Simulation summary

Calculations on P at the Σ13 symmetric tilt grain boundary of bcc Mo with boundary plane (431) and tilt axis [-111] (lowest-energy site, one solute atom per 1.01 nm²) with DFT (r2SCAN) yield a minimum P-Mo distance from the solute of 2.41 Å, a Bader charge of the P solute of -1.14 e and a phosphorus solute atomic volume from Voronoi analysis of 14.6 Å^3.